Calculated properties

At the PET-OMat-S (machine-learned potential) level, Ti2Ta3C3Sn2 (space group P3m1) shows a mean atomic volume of 17.9 Å^3/atom. According to PBE, monoclinic Al6N5Sb (space group Cm) has a mean atomic volume of 13.1 Å^3/atom.